DFT results

Compound & Symmetry & System & Method & Remark & Substitutional energy [eV] \\
\hline
pentatungsten trisilicide & C2/c, #15 & indium atom occupying a tungsten lattice site (6-fold site), 1 out of 20 & GGA-PBEsol & - & 3.02 \\
In$_{5}$AlN$_{5}$As & P1, #1 & cadmium atom occupying an indium lattice site (site 3 of 5), 1 out of 10 & r²SCAN & - & 0.82 \\
TiNbCo$_{8}$Cu$_{2}$ & Cm, #8 & palladium atom occupying a copper lattice site (next to 12 Co, 3 Cu and 1 Nb), 1 out of 6 & r2SCAN+rVV10 & doubtful: it includes the strain energy of another functional's geometry & -0.79 \\
BaTeS3 & Pnma & Pb substituting for Ba, 1 in 8 & MACE-MPA-0 (machine-learned potential) & - & 3.81 \\
W$_{4}$C$_{3}$ & I4/mmm, #139 & nitrogen atom occupying a carbon lattice site (site 2 of 2), 1 out of 15 & HSE & - & -0.10 \\
Zr2MnIr2NiAl2 & P-4m2 & Mo substituting for Zr, 1 in 8 & PET-OMat-S (machine-learned potential) & - & 1.35 \\
Al$_{6}$PAs$_{5}$ & C222, #21 & tin atom occupying an arsenic lattice site (site 1 of 3), 1 out of 10 & GGA-PBEsol & - & 2.29 \\
Mg$_{4}$YCu & Cmmm, #65 & cadmium atom occupying a magnesium lattice site (site 2 of 6), 1 out of 32 & MS0 & doubtful: it includes the strain energy of another functional's geometry & -0.36 \\
Ba$_{3}$La$_{4}$O$_{9}$ & R3, #146 & scandium atom occupying a lanthanum lattice site (site 4 of 4), 1 out of 8 & r2SCAN+SOC & doubtful: it includes the strain energy of another functional's geometry & -0.94 \\
copper(II) selenate & C2/c, #15 & niobium atom occupying a selenium lattice site, 1 out of 6 & GGA-PBEsol & - & -5.33 \\
Hf$_{3}$Nb$_{4}$C$_{2}$N$_{5}$ & P1, #1 & oxygen atom occupying a nitrogen lattice site (site 3 of 5), 1 out of 10 & GAM & doubtful: it includes the strain energy of another functional's geometry & -1.87 \\
Sc3Te4 & Cmmm & La substituting for Sc (site 1 of 2), 1 in 12 & HSE & - & -0.24 \\
alpha-lead(IV) oxide & Pbcn, #60 & indium atom occupying a lead lattice site, 1 out of 8 & LDA & - & 0.18 \\
La2AgZn4Ge3 & C222 & In substituting for Ge (4-fold site), 1 in 9 & r2SCAN+SOC & - & -0.02 \\
NiAs-type AlP & P63/mmc & Sn substituting for P, 1 in 18 & PET-MAD-S 1.6 (machine-learned potential) & - & 2.05 \\
Mg$_{5}$Ni & P$\bar{6}$2m, #189 & platinum atom occupying a nickel lattice site, 1 out of 6 & LAK & doubtful: it includes the strain energy of another functional's geometry & -2.29 \\
PtSSe & - & Br substituting for Se in a sheet, 1 in 12 & AM05 & doubtful: it includes the strain energy of another functional's geometry & 0.90 \\
TaNi$_{3}$ & Pm$\bar{3}$n, #223 & niobium atom occupying a tantalum lattice site, 1 out of 8 & r²SCAN & - & 0.21 \\
BaCa2MgSi2O8 & P-3 & Sb substituting for Si, 1 in 6 & r2SCAN+rVV10 & doubtful: it includes the strain energy of another functional's geometry & 7.19 \\
Bi$_{2}$STeCl$_{2}$ & P3m1, #156 & iodine atom occupying a chlorine lattice site (site 1 of 2), 1 out of 8 & SevenNet-l3i5+D3(BJ) (machine-learned potential) & - & 0.58 \\
InGa$_{2}$TeSe$_{2}$ & P1, #1 & bromine atom occupying a selenium lattice site (site 4 of 4), 1 out of 12 & r2SCAN+D3(BJ) & - & 1.00 \\
MgZnS2 & P-4m2 & Ga substituting for Mg, 1 in 8 & r2SCAN+D3(BJ)-ATM & - & 3.23 \\
Ga$_{2}$PSb & P3m1, #156 & sulfur atom occupying an antimony lattice site (site 2 of 2), 1 out of 8 & rev-vdW-DF2 & doubtful: it includes the strain energy of another functional's geometry & -0.63 \\
Au$_{2}$Zn$_{2}$Al & P2/c, #13 & silicon atom occupying an aluminum lattice site, 1 out of 6 & r2SCAN+SOC & doubtful: it includes the strain energy of another functional's geometry & 1.12 \\